Calculated properties

When the aqueous cleavage of the Si-Ge bond of SiH2(GeH3)-GeH3 (a cluster model of SiGe) by F⁻ (1 further explicit water, etchant at 1 mol/L, associative path) is calculated with ωB97M-V/SMD//B3LYP-D4 (remark: this method missed its lab check; no saddle was found, so a constrained structure stands in for it; with so few waters the separated reactants lie too high, so the etchant seems too reactive), the electronic energy of the second transition state relative to the separated reactants (Si-Ge breaks) is -8.0 kJ/mol and the electronic energy of the third transition state relative to the separated reactants (Si-O forms) is -6.2 kJ/mol.

When Si–Ge bond cleavage in SiH2(GeH3)-GeH3 (a cluster model of SiGe) by HF in aqueous solution (associative attack at 1 molar etchant, with 6 more water molecules included explicitly) is calculated with ωB97M-V/SMD//B3LYP-D4 (remark: this method missed its lab check; no saddle was found, so a constrained structure stands in for it), the electronic energy of the second transition state relative to the separated reactants (Si-Ge breaks) is 33.1 kJ/mol.